{"formula": "ZnNiGeO4", "sg": "P4122", "xc": "r²SCAN+U", "rms displacement along one axis at 0 K (Zn) [Å]": 0.040, "rms displacement along one axis at 0 K (Ni) [Å]": 0.037, "rms displacement along one axis at 0 K (Ge) [Å]": 0.033, "rms displacement along one axis at 0 K (O) [Å]": 0.050}
{"formula": "Ni2Co(PO4)2", "sg": "P21", "case": "at 300 K", "xc": "r²SCAN+U", "lattice thermal conductivity [W/(m K)]": 6.0, "isotopically pure lattice thermal conductivity [W/(m K)]": 6.0, "lattice thermal conductivity in 100 nm grains [W/(m K)]": 4.0, "lattice thermal diffusivity [mm²/s]": 2.3, "isochoric heat capacity [MJ/(m³ K)]": 2.57, "heat capacity weighted anharmonic linewidth percent of frequency": 1.7}
{"formula": "Ca3ZnCoO6", "sg": "C2/c", "xc": "r²SCAN+U", "formation energy [eV per atom]": -2.4}
{"formula": "CsCuZrSe3", "sg": "Cmcm", "case": "holes", "xc": "HSE06 with spin–orbit coupling", "Seebeck coefficient at 300 K (doping 1e+18 per cm³) [μV/K]": 440, "Seebeck coefficient at 300 K (doping 1e+19 per cm³) [μV/K]": 249, "Seebeck coefficient at 300 K (doping 1e+20 per cm³) [μV/K]": 91, "Seebeck coefficient at 300 K (doping 1e+21 per cm³) [μV/K]": 27}